With DFT-PBEsol, we obtain for tetragonal LuPaO4 (lutetium protactinium oxide) (I41/amd, No. 141) a formation energy per atom of -3.75 eV per atom.

With DFT-r2SCAN, we obtain for cubic Yb2Ge (ytterbium germanide) (Fm-3m, No. 225) (remark: the magnetic order is undecided) a net magnetic moment μ of 0.05 Bohr magnetons per atom.

Calculations on rhombohedral RbTlO2 (rubidium thallium oxide) (R-3m, No. 166) with DFT-r2SCAN yield a volume of 16.9 A^3/atom.

Calculations on cubic intermetallic LaPtBe (P213, No. 198) with a learned potential, which relaxed it where DFT didn't yield an equilibrium volume predicted by a machine-learned interatomic potential of 20.03 A^3/atom, a formation energy from geometry optimization with a machine learning interatomic potential alone of -0.701 eV per atom and an energy above hull (E_hull) from relaxation with only a machine learning interatomic potential of 97 meV atom⁻¹.

Calculations on pyrite-type MgSe2 with DFT-r2SCAN yield a Fröhlich coupling constant for electrons of 0.93, a large-polaron binding energy Ep (electrons) of 33.9 meV, a Fröhlich αh of 1.16, a hole Fröhlich polaron binding energy E_pol of 42.4 meV, a ⟨ħω_LO⟩ of 36 meV and an optical dielectric constant entering the Fröhlich polaron model of 6.44.

Calculations on GeNb3Se3 (P63/m) with DFT-PBEsol yield a minimum plasma energy ħω_p over all directions of 1.40 eV, an intraband plasma frequency maximised over crystal directions of 2.44 eV, a square root of the Fermi-surface average of v_F² of 2.76 10⁵ m/s, a ρ0λ of 43.7 10⁻¹⁶ Ω m², a minimum ρλ over the transport axes of 26.0 10⁻¹⁶ Ω m² and a ρλ figure of merit along the least favorable axis of 66.1 10⁻¹⁶ Ω m².

Calculations on CaSO4 (P6222) with DFT-r2SCAN yield a low-frequency dielectric constant of 6.0. Experiment gives CaSO4 (anhydrite, Cmcm) a static permittivity of 6.6.

With DFT-r2SCAN, we obtain for BaAcAgO3 (Imm2) a volume of 20.2 A^3/atom.

With r2SCAN+rVV10, we obtain for SrCaNF (R3m) a ρ of 3.97 g/cm3, a ΔE vs. competing phases of 22 meV atom⁻¹ and a cohesive energy Ec of 4.66 eV per atom.

Calculations on rhombohedral As2Te2S (R-3m, No. 166) with r2SCAN+D4 (remark: without LO-TO splitting) yield a top zone-centre optical mode of 235 cm⁻¹.

With r2SCAN+rVV10, we obtain for monoclinic ordered Na0.5Li1.5ZnCl4 (P21/m, No. 11) a low-frequency dielectric constant of 6.7.

With DFT-HSE06, we obtain for monoclinic PbICl3 (C2/m, No. 12) a computed direct gap Eg^dir of 2.59 eV.

With r2SCAN+rVV10, we obtain for tetragonal LiAgSO4 (I-4, No. 82) a formation energy per atom of -1.52 eV per atom.

With DFT-r2SCAN, we obtain for orthorhombic SrNb2S4 (strontium niobium sulfide) (Imm2, No. 44) a ρ of 4.48 g/cm3.

Calculations on Na2AgAsCl6 (R3) with DFT-r2SCAN yield an optical permittivity ε_opt of 4.05.

With r2SCAN+rVV10, we obtain for orthorhombic Tc3SnAs6 (technetium tin arsenide) (Cmce, No. 64) a formation energy per atom of -0.29 eV per atom.